compound & symmetry & theory & temperature coefficient of resistivity at room temperature [% per K] & specific electrical resistance at 77 K [μΩ·cm] & 8 nm wire resistivity at room temperature along the best of three axes [μΩ·cm] & current-weighted average electron MFP ⟨ℓ⟩ at room temperature [nm] & τ$_{Drude}$ (300 K) [fs] & electronic heat conductivity λ$_e$ at room temperature by the Wiedemann–Franz–Lorenz law [W m-1 K-1] \\
\hline
hexagonal Al$_5$InLa$_5$ & P$\bar{6}$m2 & DFT-r2SCAN & 0.35 & 27 & 170 & 2.4 & 7.7 & 5.2 \\
tetragonal Ti$_5$S$_4$ & I4/m & DFT-r2SCAN & 0.39 & 13 & 150 & 1.8 & 6.8 & 5.7 \\
monoclinic WN & Cm & PBEsol + spin-orbit coupling & 0.45 & 3.2 & 52 & 16 & 35 & 26 \\
hexagonal PtSrSb & P$\bar{6}$m2 & DFT-r2SCAN & 0.34 & 5.6 & 28 & 6.4 & 8.4 & 29 \\
Ta5Al3C & P63/mcm & DFT-r2SCAN & 0.37 & 7.7 & 41 & 6.4 & 12 & 16 \\
A15 AuZr$_3$ & Pm$\bar{3}$n & PBEsol + spin-orbit coupling & 0.35 & 8.4 & 60 & 3.1 & 7.0 & 15 \\
orthorhombic Al$_3$Ni$_2$La & Cmcm & DFT-r2SCAN & 0.37 & 3.4 & 33 & 9.3 & 19 & 32 \\
tetragonal Co$_4$Nb$_4$Si$_7$ & I4/mmm & DFT-r2SCAN & 0.40 & 6.4 & 62 & 4.0 & 13 & 11 \\
cubic Ni$_3$CoSi$_8$ & Pm$\bar{3}$m & DFT-r2SCAN & 0.42 & 0.75 & 28 & 30 & 27 & 93 \\
Pd7Se2 & P21/c & DFT-PBEsol & 0.35 & 17 & 110 & 3.3 & 10 & 8.8 \\
rhombohedral Pd$_7$P$_3$ & R$\bar{3}$ & DFT-PBEsol & 0.35 & 14 & 91 & 3.6 & 8.1 & 11 \\
Ta2Te & P4/nmm & PBEsol + spin-orbit coupling & 0.35 & 23 & 120 & 2.5 & 6.6 & 6.1 \\